DFT results

PBE+D4 predicts that a neutral vacant N site (VN) (5-fold site) in BCa₃N₃ (space group P4/mmm) (28-atom cell, from the pure elements) (remark: doubtful: it includes the strain energy of another functional's geometry) has a ΔE_f of 4.25 eV.